Compound & Functional & Debye temperature from elastic constants [K] & measured \\
\hline
cubic germanium telluride & LAK & 275.4 & GeTe (R3m): Debye temperature = 166 K (calorimetric, low-temperature limit) \\
hcp hafnium & DFT (PBE) & 241.6 & Debye temperature = 252 K (low-temperature value) \\